Ag5Y4Sr in P4/mmm, tetragonal
functional: r2SCAN
absorptive part of the interband relative permittivity at 3 eV: 6.2
absorptive part of the interband relative permittivity at 5 eV: 4.9

Ga2ZnAg in P4/mmm, tetragonal
functional: r2SCAN
absorptive part of the interband relative permittivity at 0.5 eV: 88
absorptive part of the interband relative permittivity at 0.75 eV: 38
absorptive part of the interband relative permittivity at 1 eV: 40
absorptive part of the interband relative permittivity at 1.25 eV: 24
absorptive part of the interband relative permittivity at 1.5 eV: 17
absorptive part of the interband relative permittivity at 2 eV: 18

GaVRu2 in P4/mmm, tetragonal
functional: r2SCAN
absorptive part of the interband relative permittivity at 3 eV: 35
absorptive part of the interband relative permittivity at 5 eV: 11

Hf6GeSb2 in P-62m
functional: r2SCAN
absorptive part of the interband relative permittivity at 3 eV: 8.3
absorptive part of the interband relative permittivity at 5 eV: 8.5

Sc3Ru2Cd in P4/mmm
functional: r2SCAN
absorptive part of the interband relative permittivity at 3 eV: 11
absorptive part of the interband relative permittivity at 5 eV: 10

Nb5Mo4Cu in P4/mmm
functional: r2SCAN
absorptive part of the interband relative permittivity at 3 eV: 20
absorptive part of the interband relative permittivity at 5 eV: 19

Rh2Sc3Si3 in Cmcm, orthorhombic
functional: r2SCAN
absorptive part of the interband relative permittivity at 0.5 eV: 33
absorptive part of the interband relative permittivity at 0.75 eV: 39
absorptive part of the interband relative permittivity at 1 eV: 26
absorptive part of the interband relative permittivity at 1.25 eV: 25
absorptive part of the interband relative permittivity at 1.5 eV: 24
absorptive part of the interband relative permittivity at 2 eV: 16

Al3PtSr3Ge2 in P-62m, hexagonal
functional: r2SCAN
absorptive part of the interband relative permittivity at 0.5 eV: 11
absorptive part of the interband relative permittivity at 0.75 eV: 14
absorptive part of the interband relative permittivity at 1 eV: 18
absorptive part of the interband relative permittivity at 1.25 eV: 24
absorptive part of the interband relative permittivity at 1.5 eV: 28
absorptive part of the interband relative permittivity at 2 eV: 23

AgPt2Ge4 in C2/m, monoclinic
functional: r2SCAN
absorptive part of the interband relative permittivity at 3 eV: 15
absorptive part of the interband relative permittivity at 5 eV: 7.0

Ga11ZnTi4 in P4mm, tetragonal
functional: r2SCAN
absorptive part of the interband relative permittivity at 3 eV: 21
absorptive part of the interband relative permittivity at 5 eV: 16

SnPt2Y in Cmcm, orthorhombic
functional: r2SCAN
absorptive part of the interband relative permittivity at 0.5 eV: 35
absorptive part of the interband relative permittivity at 0.75 eV: 35
absorptive part of the interband relative permittivity at 1 eV: 31
absorptive part of the interband relative permittivity at 1.25 eV: 31
absorptive part of the interband relative permittivity at 1.5 eV: 23
absorptive part of the interband relative permittivity at 2 eV: 15

Ga9AgY2 in P4/mmm, tetragonal
functional: r2SCAN
absorptive part of the interband relative permittivity at 0.5 eV: 88
absorptive part of the interband relative permittivity at 0.75 eV: 74
absorptive part of the interband relative permittivity at 1 eV: 70
absorptive part of the interband relative permittivity at 1.25 eV: 58
absorptive part of the interband relative permittivity at 1.5 eV: 45
absorptive part of the interband relative permittivity at 2 eV: 38